Task: estimate the DD-PBE0 on HSE06 geometries result for C on O's site next to Ta on Zr's site in monoclinic ZrO2 in P21/c (charge 0, spin 1/2, on the O site with 4 Zr at a mean 2.21 Å, about C1 symmetry, nucleus: Zr with 6 O at 2.04 to 2.31 Å and 1 C at 2.25 Å, 2.25 Å from the atom with the most spin) (remark: not checked against measurements; this charge is never the stable one).
Answer: e²qQ/h (⁹¹Zr) -25.2 MHz

Q: What does PBEsol on HSE06 geometries give for F on O's site next to Y on Zr's site in HfZrO4 in Pc (polar orthorhombic phase, Hf and Zr in alternate (001) planes, charge +1, spin 1/2, on the O site with 1 Hf and 2 Zr at a mean 2.11 Å, about C1 symmetry, nucleus: Zr with 7 O at 1.99 to 2.27 Å, 3.11 Å from the atom with the most spin) (remark: a lower, rearranged state exists)?
A: The e²qQ/h (⁹¹Zr) is 24.9 MHz and the Voronoi spin population of the atom is -0.004 electrons.